Simulation summary

Q: What does r²SCAN give for W substituting for Sc at the coincidence interface of Al3Sc(111) with N-terminated TiN(111) (substituting on the most compressed Sc site, one solute atom per 0.87 nm², matched at 1:4 surface cells, rotated by 0°, TiN strained by -3.4% and -3.4%) (remark: not checked against measurements; an idealized interface, with no sites tried inside the TiN)?
A: The segregation energy relative to a substitutional site in bulk Al<sub>3</sub>Sc (negative = favorable segregation) is 0.38 eV.

Task: estimate the r²SCAN result for substitutional Mg on the Al sublattice at the L12 Al<sub>3</sub>Sc Σ11[1-10](113) STGB (solute at the Al site with the most free volume, 1 atom per 1.11 nm²) (remark: not checked against measurements).
Answer: segregation energy relative to a substitutional site in bulk Al<sub>3</sub>Sc (negative = favorable segregation) -0.16 eV